Calculated properties

formula & space group & system & functional & remark & result \\
\hline
ZrGeSi2O8 & Pm & - & HSE06@PBE & - & calculated band gap 3.5 eV \\
NbSe2 & P63/mmc & - & HSE12s+SOC & - & density of states within about 0.4 eV of the Fermi energy 0.529 states/eV per atom \\
Pt3Cu2(110) surface & P4/m & 12.9 Å thin film & rev-vdW-DF2 & doubtful: it includes the strain energy of another functional's geometry & surface formation energy 2.2 J/m2 \\
Ag2CuPTe4 & I-4 & neutral Kr in an interstitial position, 32-atom supercell & HSE06 & - & calculated widest band gap in the vicinity of the Fermi level 0.513 eV; calculated energy gap between occupied and unoccupied states 0.513 eV \\
NbMo3Se6Te2 & P3m1 & neutral Mo-on-Se antisite (site 4 of 6), 36-atom cell, from the pure elements & MS-B86bl & doubtful: it includes the strain energy of another functional's geometry & E_form 3.6 eV \\
Ti4Ta2C5(110) surface & C2/m & 13.3 Å thin film & HSE06 & - & density of states within about 0.2 eV of the Fermi energy 0.268 states/eV per atom \\
Ca2CdSbBi & Cmc21 & (100) surface, 9.3 Å film & LDA & - & calculated band gap 0.4 eV \\
CsRbInBr5 & Pmmm & - & B3LYP & - & average volume per atom 44 Å³ per atom \\
PdTeI & P42/mmc & Te-site Br, sublattice concentration 1/8 & PBEsol & - & substitutional energy 0.2 eV \\
MnCo2Ge & Fm-3m & Fe substituting for Mn, 1 in 8 & PBEsol & - & density of states within about 0.4 eV of the Fermi energy 0.420 states/eV per atom; net μ_spin per cell 41 Bohr magnetons; largest on-site spin moment 3.028 Bohr magnetons \\
In4P3Sb(11-20) surface & R3m & 4.3 Å thin film & r2SCAN & - & ionization potential 5.4 eV \\
KAuO2(100) surface & Cmcm & 6.5 Å thin film & HSE06 & - & E_vac − E_CBM 2.3 eV \\
MgZr4Se8 & C2/m & Se-site I (site 1 of 3), sublattice concentration 1/16 & vdW-DF-C09 & - & density of states within about 0.4 eV of the Fermi energy 0.412 states/eV per atom \\
ilmenite-type CuVO3 & R-3 & - & HSE06 & - & direction-averaged hole mass m_h (harmonic mean) 3.347 m₀ \\
Ti3Zn2O & P4132 & Zn-site Al, sublattice concentration 1/8 & PBEsol & - & density of states within about 0.4 eV of the Fermi energy 0.787 states/eV per atom \\
Nb2W2S7Te & P3m1 & - & HSE06+D3(BJ) & doubtful: the cells may differ in a second way, such as a distortion that only some of them made, so their differences needn't come from the stated change & density of states within about 0.4 eV of the Fermi energy 0.313 states/eV per atom \\